compound  symmetry  system  method  remark  result
Pb4Cu4TeSSe4  P-1  -  HSE06  -  calculated smallest direct gap 0.776 eV
HfZrSi2O8  Pm  -  HSE06  -  calculated smallest direct gap 6.067 eV
rhombohedral PbSrPBr  R3m  +1.5% uniaxial strain parallel to [1-100]  DD-r2SCANH  -  calculated smallest direct gap 2.234 eV
Ag3POS3  Cm  -  HSE06  -  calculated smallest direct gap 2.640 eV
trigonal Mo2SnS6  P3m1  -  HSE06+D3(BJ)  -  calculated smallest direct gap 1.635 eV
trigonal MgCd2SSe2  P3m1  -  evGW0@r2SCAN  -  calculated smallest direct gap 1.907 eV
C5H5N3O  P-1  at 4 GPa  vdW-DF  -  calculated smallest direct gap 2.165 eV
tetragonal Ti2Fe2Rh2InAl  P-4m2  -  HSE03  doubtful  calculated smallest direct gap 0.815 eV
Pb2GeO4  I4/mmm  at 16 GPa  HSE06  -  calculated smallest direct gap 3.063 eV; harmonic mean of the directional hole effective masses 0.551 mₑ
tetragonal TiGeO4  I-4  -  SCAN0  -  calculated smallest direct gap 7.462 eV
rhombohedral Cs4RbCuSb2  R-3m  uniaxial [1-100] strain of +2%, laterally clamped  B3LYP  -  calculated smallest direct gap 1.809 eV
rhombohedral In3Ga4P6As  R3m  (0001)-plane biaxial strain: +2%  HSE06  -  calculated smallest direct gap 1.279 eV; strain energy 9.482 meV per atom; ⟨σ_∥⟩ (tension positive) 3.209 GPa